## In3PS3 (Pmn21, #31), (121) face
r²SCAN+rVV10 results
remark: perhaps lowered by a distortion
E_surf: 0.69 J/m²

## CdZn4Te4S (Imm2, #44), interstitial O (O_i)
r²SCAN+rVV10 results
binding energy for single-O insertion: 0.53 eV
volume occupied by a single inserted O atom: 10.6 Å3
change in total magnetization of the cell upon insertion of one O atom: 0.00 μB

## TiVO3 (R-3)
r²SCAN+U results
enthalpy of formation: -2.90 eV per atom

## BaLa2O2 (P-3m1), (01-13) surface
r²SCAN results
work function φ: 2.50 eV